DFT results

crystal, space group, system, functional, result
rock-salt magnesium selenide, -, uniaxial strain ∥ [111]: -3%, OFR2, E_strain 6.557 meV atom⁻¹; uniaxial stress (tension positive) -3.447 GPa
SnHfSiGeO₇, P1, uniaxial strain ∥ [001]: -1.2%, rev-vdW-DF2, E_strain 0.578 meV atom⁻¹; uniaxial stress (tension positive) -1.097 GPa
Al₂BAs₃, I4̄m2, (001)-plane biaxial strain: +0.75%, PET-OMAD-S+D3(BJ) (machine-learned potential), E_strain 0.886 meV atom⁻¹; avg. in-plane stress (+ = tension) 0.979 GPa
palladium(II) selenate (PdSeO₄), C2/c, "+3.6% strain along [100], no Poisson relaxation", SevenNet-l3i5 (machine-learned potential), E_strain 3.081 meV atom⁻¹; uniaxial stress (tension positive) 1.622 GPa
Ag₂ZnSiS₄, Pmn2₁, "+2% equibiaxial strain in (001), other strain components zero", PET-OMat-S (machine-learned potential), E_strain 6.728 meV atom⁻¹; avg. in-plane stress (+ = tension) 2.410 GPa
Zn₂SSe, P3m1, (0001)-plane biaxial strain: -0.5%, OFR2, E_strain 0.867 meV atom⁻¹; avg. in-plane stress (+ = tension) -0.764 GPa
Cu2SnTe3, Imm2, +1% biaxial strain in the (010) plane, PET-OMAD-S (machine-learned potential), E_strain 1.540 meV atom⁻¹; avg. in-plane stress (+ = tension) 0.863 GPa
BaAu₂O₄, I4₁/a, uniaxial strain ∥ [001]: -1.2%, r²SCAN, E_strain 1.118 meV atom⁻¹; uniaxial stress (tension positive) -1.934 GPa
powellite (calcium molybdenum oxide), -, (110)-plane biaxial strain: -0.5%, MACE-MPA-0 (machine-learned potential), E_strain 0.252 meV atom⁻¹; avg. in-plane stress (+ = tension) -0.585 GPa
Al₂Se₅, C2/m, uniaxial strain ∥ [010]: -1%, r²SCAN+D3(BJ), E_strain 0.731 meV atom⁻¹; uniaxial stress (tension positive) -0.947 GPa
Se2S, C2, +1.2% biaxial strain in the (010) plane, rev-vdW-DF2, E_strain 1.324 meV atom⁻¹; avg. in-plane stress (+ = tension) 0.732 GPa
scheelite zirconium orthogermanate, -, (001)-plane biaxial strain: +1.5%, CHGNet 0.3.0 (machine-learned potential), E_strain 5.607 meV atom⁻¹; avg. in-plane stress (+ = tension) 5.541 GPa
YAlN₂, P3m1, (101̄0)-plane biaxial strain: -1.5%, r²SCAN, E_strain 4.628 meV atom⁻¹; avg. in-plane stress (+ = tension) -3.345 GPa
rhombohedral germanium(II) telluride, -, "+3% strain along [112̄0], no Poisson relaxation", WC, E_strain 6.982 meV atom⁻¹; uniaxial stress (tension positive) 2.934 GPa
beta-beryllium monoxide, -, (110)-plane biaxial strain: +4.5%, MACE-MPA-0 (machine-learned potential), E_strain 37.00 meV atom⁻¹; avg. in-plane stress (+ = tension) 17.17 GPa
thortveitite-type scandium digermanate, -, (100)-plane biaxial strain: -0.75%, MS1, E_strain 1.362 meV atom⁻¹; avg. in-plane stress (+ = tension) -1.609 GPa
LiCu₃TiTe₄, P4̄3m, (111)-plane biaxial strain: +4.5%, r²SCAN, E_strain 19.75 meV atom⁻¹; avg. in-plane stress (+ = tension) 2.724 GPa
Cs₂SeF₂Cl₄, I4/mmm, uniaxial strain ∥ [110]: +1.5%, r²SCAN, E_strain 0.263 meV atom⁻¹; uniaxial stress (tension positive) 0.195 GPa
AsTe₂, C2/m, "+3% shear, axes [001] and [010]", LDA, E_strain 0.576 meV atom⁻¹; shear stress component 0.299 GPa
GaAl₃As₄, P4̄3m, (001)-plane biaxial strain: +3%, PET-OMat-S+D3(BJ) (machine-learned potential), E_strain 13.03 meV atom⁻¹; avg. in-plane stress (+ = tension) 2.975 GPa
titanium(IV) oxide(B), -, uniaxial strain ∥ [010]: +1%, GFN1-xTB (tight binding), E_strain 0.545 meV atom⁻¹; uniaxial stress (tension positive) 1.645 GPa
SrMgAg₂In₂, P3̄m1, "+3% shear, axes [11̄00] and [0001]", PET-MAD-S 1.6 (machine-learned potential), E_strain 0.898 meV atom⁻¹; shear stress component 0.381 GPa
LiIn₂SbTe₂, I4̄m2, "+1.5% equibiaxial strain in (110), other strain components zero", PBEsol+D3(BJ), E_strain 2.525 meV atom⁻¹; avg. in-plane stress (+ = tension) 1.047 GPa
NaBaSF, P4/nmm, "+3.6% strain along [001], no Poisson relaxation", r²SCAN, E_strain 5.442 meV atom⁻¹; uniaxial stress (tension positive) 2.132 GPa
Ag2HgGeTe4, I-42m, +1% biaxial strain in the (100) plane, optPBE-vdW, E_strain 0.659 meV atom⁻¹; avg. in-plane stress (+ = tension) 0.328 GPa
titanium nitride bromide (TiNBr), R3̄m, "-3% strain along [112̄0], no Poisson relaxation", r²SCAN+rVV10, E_strain 8.523 meV atom⁻¹; uniaxial stress (tension positive) -5.873 GPa
FrGaO₂, I4̄2d, (001)-plane biaxial strain: -1.2%, PBEsol, E_strain 1.339 meV atom⁻¹; avg. in-plane stress (+ = tension) -0.992 GPa
MgCdZn₃S₅, R3m, "+2% equibiaxial strain in (0001), other strain components zero", PBEsol, E_strain 7.885 meV atom⁻¹; avg. in-plane stress (+ = tension) 2.900 GPa
YScO4, Cm, +2% biaxial strain in the (010) plane, PBEsol, E_strain 6.379 meV atom⁻¹; avg. in-plane stress (+ = tension) 4.524 GPa
zinc telluride (ZnTe), P6₄22, (112̄0)-plane biaxial strain: -1.2%, SevenNet-0+D3(BJ) (machine-learned potential), E_strain 1.652 meV atom⁻¹; avg. in-plane stress (+ = tension) -0.881 GPa
hexagonal magnesium boronitride, -, (101̄0)-plane biaxial strain: -0.8%, PBEsol, E_strain 0.901 meV atom⁻¹; avg. in-plane stress (+ = tension) -1.464 GPa
AlBN₂, P3m1, (0001)-plane biaxial strain: -0.5%, PBEsol, E_strain 0.751 meV atom⁻¹; avg. in-plane stress (+ = tension) -2.836 GPa